{"compound": "a Ga vacancy near the interface of pseudomorphic Al0.5Ga0.5N on GaN(0001)", "system": "1.6 Å into the Al0.5Ga0.5N from interface 1, the Ga face, (0001), of GaN against Al0.5Ga0.5N, at a site bonded to 4 N, Fermi level at the VBM of GaN, against α-Ga", "method": "HISS", "remark": "one site in one model; a hybrid's energy for a metal is a doubtful reference; not checked against measurements", "formation energy (q = 0) [eV]": 8.03, "formation energy (q = -1) [eV]": 9.71, "formation energy (q = -2) [eV]": 11.89, "formation energy (q = -3) [eV]": 14.55}
{"compound": "a free-standing (011) film of 8 cation layers cut from polar orthorhombic (Pca21) Hf0.5Zr0.5O2", "system": "polar axis c, Hf and Zr in alternate planes, with 5 H2O taken up on each face per 37 Å² cell", "method": "r2SCAN on r2SCAN+rVV10 geometries", "remark": "the same calculation in r2SCAN+rVV10 missed its lab check; includes the effect of the field from its faces' net charge; the bare film is only metastable", "ΔE per adsorbed H₂O with respect to the clean film (negative when adsorption is favored) [eV]": -1.115}
{"compound": "gas-phase protolysis ScCp2Cl + HBr → ScCp2Br + HCl", "method": "PW6B95-D3(BJ)//ωB97X-D3(BJ)", "remark": "the same calculation in ωB97M-V missed its lab check on transition metals' reaction enthalpies", "ΔHr(T = 298 K) [kJ/mol]": -6.7}
{"compound": "low-density a-InGaZnO₄ model with ρ = 5.24 g·cm⁻³", "system": "O atom (of a hydroxyl; neighbours Zn at 1.96 Å (which has 4 O), In at 2.13 Å (5 O); H at 0.966 Å; 0.97 Å from the defect) at interstitial H (charge +1; as a hydroxyl; nearest metals Zn at 2.5 Å, In at 2.7 Å, Ga at 3.2 Å, Ga at 3.4 Å and Zn at 3.5 Å), broadening width 1 eV, energies corrected to reproduce the experimental peak in ZnO", "method": "r2SCAN with a full core hole", "remark": "such values missed their lab check; a learned potential made the glass", "O K-edge absorption onset at a cross section of 0.25 Mb [eV]": 533.38, "center of gravity of the O K-edge absorption from 528 to 548 eV [eV]": 539.38, "position of the 1st of 4 absorption peaks at the O K edge [eV]": 535.7, "photon energy of O K-edge absorption peak 2 of 4 [eV]": 539.2, "O K-edge photoabsorption peak location (no. 3 of 4) [eV]": 542.6, "4th peak energy in O K-XANES (of 4 peaks) [eV]": 545.8}
{"compound": "[RuO₂(H₂PO₄)(OH)(H₂O)] in water", "system": "trigonal bipyramidal, singlet, ligand bound by 1 phosphoryl O, protonated at phosphoryl O ×2; ligand, in any protonation state: phosphate", "method": "ωB97M-V/SMD//B3LYP-D4 with no outer waters", "remark": "a closed shell was kept, though an open one is lower", "IAO net charge q(Ru) [e]": 1.83, "net charge on the H₂PO₄ ligand from IAO population analysis [e]": -0.56, "mean intrinsic atomic orbital (IAO) charge per oxo group [e]": -0.55, "net charge of the inner-sphere water molecule in the intrinsic atomic orbital basis [e]": 0.21, "net IAO charge on coordinated hydroxide [e]": -0.39, "IAO partial charge of the most positively charged hydrogen atom [e]": 0.451}
{"compound": "reaction Al(hfac)I2* → Al(hfac)I* + I* on Al/Cu-terminated η2-CuAl(001) (axes b < c < a)", "system": "hfac: hexafluoroacetylacetonate", "method": "harmonic transition-state theory on r2SCAN+rVV10//rev-vdW-DF2", "remark": "the same calculation in rev-vdW-DF2 missed its lab check on barriers", "base-10 logarithm of the forward reaction rate constant in s⁻¹ at 200 °C": 11.8, "base-10 logarithm of the forward reaction rate constant in s⁻¹ at 300 °C": 11.9, "base-10 logarithm of the forward reaction rate constant in s⁻¹ at 400 °C": 11.9, "log10(k_rev/s⁻¹) at 300 °C, per site at unit coverages": 4.7, "reactive sticking coefficient at 300 °C (log10)": 0.0}
{"compound": "amorphous In-Ga-Zn oxide (In:Ga:Zn = 2:1:2)", "system": "O atom (bonded to 2 Ga and 1 Zn at 1.84 to 1.98 Å), defect-free, quenched sample 7", "method": "HSE06 on r2SCAN geometries", "remark": "such values missed their lab check; a learned potential made the glass", "¹⁷O quadrupole coupling C_Q (eQV_zz/h) [MHz]": 4.12}
{"compound": "bixbyite diindium trioxide", "space_group": "No. 206", "system": "substitutional silver on the indium site, 6-fold O-coordinated In site, mean distance 2.18 Å, total magnetic moment 0 μB for q = +2 and 1 μB for q = +1", "method": "DD-r2SCAN", "remark": "a lower electronic state was found; such barriers missed their lab check, and real ones can be far lower", "ΔEb for e⁻ capture (Marcus), initial charge state +2 [eV]": 0.77}
{"compound": "titanium disilicide (TiSi₂)", "space_group": "No. 63", "system": "substitutional rhodium on the silicon site, energetically preferred site among the inequivalent ones", "method": "r2SCAN", "QTAIM atomic charge q(Rh) [e]": -1.09, "local magnetic moment on Rh [μ_B]": 0, "Ω_rel [Å³]": 1.4, "shortest rhodium-silicon distance [angstrom]": 2.45, "shortest rhodium-titanium distance [angstrom]": 2.66}
{"compound": "Σ = 5 (210) symmetric tilt boundary about [001] in fcc copper decorated with substitutional chlorine", "system": "0 K tensile test normal to the GB at fixed cross section, one Cl solute per 0.14 nm² of GB, bicrystal model with 30 sites, 3.6 Å smallest width and 12 Å GB spacing, elongation relative to the clean bicrystal, tension positive", "method": "PBEsol", "remark": "not fully relaxed", "axial stress at an applied strain of 34.5% [GPa]": 8.6, "axial stress at an applied strain of 36% [GPa]": 10.2}
{"compound": "ring opening of adsorbed cyclo[C(O)CCCHCHCH] to CCCHCHCHCO* on Ir(100)", "method": "RPBE//rev-vdW-DF2", "remark": "not checked against measurements", "reaction energy with each species adsorbed separately [eV]": -0.45}
{"compound": "the aqueous oxidation of the Si-Sb bond of SiH2(OH)-SbH2 (a cluster model of antimony-doped silicon) by HO2⁻", "system": "3 further explicit waters, etchant at 1 mol/L, multistep oxidation", "method": "ωB97M-V/C-PCM//B3LYP-D4", "remark": "this method missed its lab check", "activation free energy at 25 °C (largest rise from the reactants or any earlier minimum, on or off the pathway) [kJ/mol]": 55.8, "decadic logarithm of the Eyring–Polanyi rate per bond in s⁻¹ at 25 °C with etchant at 1 mol dm⁻³": 3.0}